First-principles data

amorphous Ga-Zn oxide (Ga:Zn = 1:5), Zn atom (with a share of the trapped electrons; neighbours O at 1.97, 2.02 and 2.02 Å; nearest metal Zn at 2.32 Å; 2.17 Å from the defect) at an O vacancy holding one H (charge -1; as H on metal; the missing O was bonded to 5 Zn; nearest metals Zn at 2.0 Å, Zn at 2.0 Å, Zn at 2.2 Å, Zn at 2.4 Å and Zn at 2.5 Å) by r²SCAN (remark: not checked against measurements; a learned potential made the glass; it may ionize in a larger cell; metals trap two of the electrons, and in HSE06 such forms are almost never as stable as charge +1; without the cell's charged background, about 0.2 eV higher per unit of positive charge; with the core hole its sign may differ) → Zn 1s binding energy shift without final-state effects, relative to the Zn average in the defect-free film 0.34 eV, Zn 1s binding energy shift in the initial-state approximation, relative to the same atom without the defect -0.07 eV
excess carbon atom in a-W64B20N16, single cell, most stable site, W neighbors at 2.12, 2.12, 2.13, 2.13, 2.21, 2.21 Å by r²SCAN (remark: a learned potential made the glass) → lowest of the three normal-mode frequencies of carbon in a rigid host 569 cm-1, second-highest of the three vibrational frequencies of C in the frozen host 714 cm-1, ν_max of the three C modes (host fixed) 733 cm-1
In-Ga-O in the amorphous phase (In:Ga at. ratio 1:5), O atom (bonded to 1 In and 2 Ga; 3.36 Å from the defect) at interstitial H (charge -1; as H on metal; nearest metals Ga at 1.5 Å, Ga at 3.0 Å, Ga at 3.0 Å, Ga at 3.2 Å and Ga at 3.3 Å) by r²SCAN (remark: not checked against measurements; a learned potential made the glass; usually not the lowest form at this charge; without the cell's charged background, about 0.2 eV higher per unit of positive charge; with the core hole its sign may differ) → O 1s binding energy shift without final-state effects, relative to the O average in the defect-free film 0.21 eV, O 1s binding energy shift in the initial-state approximation, relative to the same atom without the defect -0.03 eV
cubic BN (F-43m) with Ge on 1.56% of the B sites (1.3×10²¹ cm⁻³), periodic array of neutral dopants, at the undoped r2SCAN lattice, no spin-orbit coupling by TASK on r2SCAN geometries (remark: not checked against measurements) → free-electron count per dopant 1
the reaction HCOOH* → HCO* + OH* on Mo(321) precovered with 2.7 CH2CHCH2 per nm², 1.11 nm² cell by optB88-vdW//rev-vdW-DF2 (remark: the same calculation in rev-vdW-DF2 missed its lab check on clean surfaces' barriers; any barrier to entering the layer is left out) → TS energy vs. gas-phase reactant -1.45 eV
F substituting for S in an isolated 2H-WS2 monolayer biaxially compressed by 2% by HSE (remark: such sites, shapes and spins missed their lab check) → total magnetic moment (spin only) in charge state -1 0.0 μ_B, F–W bond length to the nearest neighbor (q = -1) 2.19 Å, F Bader charge, charge state -1 -0.75 e
isolated W adatom on Cu(100) under 3% biaxial compressive strain by transition-state theory on PBEsol with r2SCAN+rVV10's prefactor (remark: not checked against measurements; the adatom is metastable, as it's lower once it enters or rearranges the surface; functionals disagree on its spin; the prefactor is assumed, and may be tenfold off) → Γ_ex per path for adatom exchange with a surface atom at 25 °C 46 s⁻¹, Γ_ex per path for adatom exchange with a surface atom at 100 °C 6500 s⁻¹, Γ_ex per path for adatom exchange with a surface atom at 250 °C 1.9e+06 s⁻¹, Γ_ex per path for adatom exchange with a surface atom at 400 °C 4.2e+07 s⁻¹
ZrSiO4 (space group I41/amd), Pd migration by the interstitial mechanism, path: the lowest for long-range travel along one line, charge 0 by HSE (remark: a rival form or path lies close; not checked against measurements) → lowest principal component of the activation elastic dipole tensor, transition state minus the orientation average of the ground state (positive if the crystal expands) -2.8 eV, intermediate principal value of the saddle-point elastic dipole tensor relative to the orientation-averaged ground state (positive = expansive) -0.7 eV, largest principal value of the saddle-point elastic dipole tensor relative to the orientationally averaged ground-state dipole tensor (positive for lattice expansion) 2.0 eV
4H-SiC, complex of a P atom occupying a C lattice site and a native C interstitial, at a hexagonal (h) C lattice site, total spin moment 1 μB in the 0 charge state and 0 μB in the -1 charge state by r2SCAN + one-dimensional multiphonon theory with HSE06 coupling (remark: such values missed their lab check badly, and real capture can be far faster) → σ_n(T = 300 K) for direct multiphonon capture of an electron at a defect of charge 0 1.4e-15 cm²
α-In2Se3-type monolayer GaInS3 (S-Ga-S-In-S, bottom to top), ref. polar phase with the 4-coordinated metal on the bottom, reversed-polarization state, fully relaxed lattice by r²SCAN (remark: not checked against measurements) → total energy minus that of the polar structure 554.87 meV per 5-atom cell
solid In(C8H18PS2)3 (C8H18PS2 has SMILES CC(C)CP(=S)([S-])CC(C)C), molecular crystal, space group R-3, 2 formula units per primitive cell by r2SCAN+rVV10//rev-vdW-DF2 (remark: the same calculation in rev-vdW-DF2 missed its lab check on differences between like compounds) → electronic sublimation energy (no vibrational corrections) 205.7 kJ/mol, subl. enthalpy (298 K) 202.9 kJ/mol
gas-phase dissociative electron attachment e⁻ + WMe6 → WMe5 + CH3⁻ by CCSD(T)//ωB97X-D3(BJ) (remark: not checked against measurements) → minimum energy thermochemically required for the reaction at 0 K 1.52 eV
In-Ga-O in the amorphous phase (In:Ga at. ratio 3:1), Ga atom (bonded to 4 O; to 6 O without the defect; 2.07 Å from the defect) at an O vacancy (charge +2; the missing O was bonded to 2 In and 1 Ga; nearest metals Ga at 2.1 Å, In at 2.5 Å, In at 2.7 Å, In at 3.1 Å and In at 3.2 Å) by r²SCAN (remark: not checked against measurements; a learned potential made the glass; without the cell's charged background, about 0.2 eV higher per unit of positive charge; with the core hole its sign may differ) → Ga 1s binding energy shift without final-state effects, relative to the Ga average in the defect-free film 0.11 eV, Ga 1s binding energy shift in the initial-state approximation, relative to the same atom without the defect 0.09 eV
the gas-phase ligand exchange Ti(C2H5)2F2 + Zn(C2H5)2 → Ti(C2H5)3F + Zn(C2H5)F by collision-limit rate theory on CCSD(T)//ωB97X-D3(BJ) (remark: not checked against measurements; no saddle was found, and the real rate may be far lower) → log10 of an upper limit on the rate constant (cm³ molecule⁻¹ s⁻¹) at 100 °C in the high-pressure limit -25.1, log10 of an upper limit on the rate constant (cm³ molecule⁻¹ s⁻¹) at 200 °C in the high-pressure limit -21.7, log10 of an upper limit on the rate constant (cm³ molecule⁻¹ s⁻¹) at 300 °C in the high-pressure limit -19.6, log10 of an upper limit on the rate constant (cm³ molecule⁻¹ s⁻¹) at 400 °C in the high-pressure limit -18.0
a bilayer of WSSe (Se-W-S from the bottom) on WSSe (S-W-Se from the bottom) in AbA BcB stacking, at +4% biaxial strain, sites lettered from the bottom, anions in capitals by HSE06 on r2SCAN+rVV10 geometries (remark: not checked against measurements) → theoretical band-gap energy 1.09 eV
4H-SiC (P63mc) with Mg on 6.25% of the Si sites (3.0×10²¹ cm⁻³), periodic array of neutral dopants, site beside 4 C (quasi-cubic), at the undoped r2SCAN lattice, site symmetry 3m, no spin-orbit coupling by TASK on r2SCAN geometries (remark: not checked against measurements; another form is close in energy, and other methods may prefer it; the valence band edge is ill-defined) → theoretical centroid of the lowest minority-spin in-gap impurity band above the VBM 0.68 eV, theoretical lower band edge of the lowest impurity band in the minority-spin channel inside the gap, above the valence-band top 0.28 eV, theoretical E_top − E_VBM of the lowest minority-spin in-gap impurity band 1.56 eV, lowest in-gap impurity-band occupancy (minority spin) 1.0 %, fraction on Mg of the lowest minority-spin impurity band in the gap 8 %, weight of the lowest minority-spin in-gap impurity band on the atoms neighboring Mg 62 %
I2 adsorbed on Al-terminated D023-ZrAl3(110) by rev-vdW-DF2 (remark: some starts fell apart, so it may be short-lived) → adsorption-induced change in zero-point energy 0.01 eV, adsorbate net charge from Bader charge analysis -0.92 e, work function change upon adsorption at one adsorbate per 1.47 nm² 1.28 eV, ω_max of the adsorbate (harmonic) 120 cm-1
single F-for-O substitution in amorphous-phase Ga2O3, E_F − E_CBM = 0, vs. ½F2 and ½O2 by r²SCAN (remark: a learned potential made the glass; not checked against measurements) → standard deviation of the defect formation energy across sites (q = +1) 0.33 eV
theta-Al2O3 (001) slab model (space group C2/m, 6 cation layers, no substrate), indexed with a = 11.8 Å, b = 2.9 Å, c = 5.6 Å, clean slab biaxially strained by -2% by one-shot HSE06 on r2SCAN+rVV10 orbitals and geometries (remark: not checked against measurements; the k-mesh can miss a band edge) → bulk-referenced electron affinity (average of the two surfaces) 4.39 eV
near-interface indium dangling bond (backed by two phosphorus atoms and one oxygen atom) in a stack of Al2O3 on indium-terminated InP(001), 0.5 Å into the InP from interface 1, the upper cation-terminated (001) face of InP against Al2O3, total charge 0, reaction: In• + HCl → In-Cl + H by LC-ωPBE (remark: one path at one site in one model; the released atom ends up bonded, not free; a higher saddle may be missing; not checked against measurements) → apparent reaction barrier measured from the isolated neutral dangling bond and gaseous HCl 0.95 eV
zinc-blende InP (space group F-43m), vacancy of In next to interstitial H, charge -1, spin 1/2, about Cs symmetry, nucleus: P with 3 In at 2.51 to 2.53 Å, 4.04 Å from the atom with the most spin, mean of 2 alike by r2SCAN on HSE06 geometries (remark: the isotropic part lacks core polarization) → isotropic hfcc a(³¹P) 68.1 MHz, ³¹P anisotropic hyperfine coupling constant b (A∥ = a + 2b) 8.55 MHz
the reaction Al(N(CH3)2)3* → Al(N(CH3)2)2* + N(CH3)2* on Al-terminated θ-CuAl2(001) precovered with 3.8 N(CH3)2 per nm², 1.83 nm² cell by r2SCAN+rVV10//rev-vdW-DF2 (remark: the same calculation in rev-vdW-DF2 missed its lab check on clean surfaces' barriers; the surface itself rearranges; the layer rearranges into a higher form than its reference, and a lower one may exist) → transition-state energy relative to the adsorbed reactant 0.65 eV, TS energy vs. gas-phase reactant -0.09 eV, ΔΔE_TS (covered − clean, each vs. gas phase) 1.74 eV
gaseous SnH3(NH2), name: amidotrihydridotin by binary-encounter-Bethe (BEB) theory on G0W0 levels//ωB97X-D3(BJ) (remark: this method missed its lab check) → peak total electron-impact ionisation cross-section 8.17 Å²
(101) face of α-cristobalite (SiO2) bearing 4.9 single silanols (≡Si–OH) per square nanometre, reaction Ga-O-H* + SiH(NMe2)3 → Ga-O-SiH(NMe2)2* + HNMe2 (next cycle's ligand exchange; following O-H* + GaMe3 → O-GaMe2* + CH4 and then O-GaMe2* + H2O → O-GaMe(OH)* + CH4 and then O-GaMe(OH)* + H2O → O-Ga(OH)2* + CH4; the grafted Ga is bonded to one O and one OH of the surface), computational cell spanning 1.63 nm^2 by HSE06-D3(BJ)//r2SCAN+rVV10 with a ωB97M-V cluster correction (remark: not checked against measurements; the by-product is still bonded; the starting surface has a lower form) → pre-desorption reaction energy E_rxn (vs. separated reactants) -0.95 eV